CuAl₅, (001)-oriented film, parent-cubic {111} orientation, thickness of about 13 Å, with replacement of the outermost aluminum by gallium / DFT (PBE) (remark: doubtful) / density of states within about 0.2 eV of the Fermi energy: 0.340 states/eV per atom
Co2Si-type dinickel germanide (010), d_slab = 3.8 Å / r2SCAN meta-GGA / density of states within about 0.2 eV of the Fermi energy: 1.068 states/eV per atom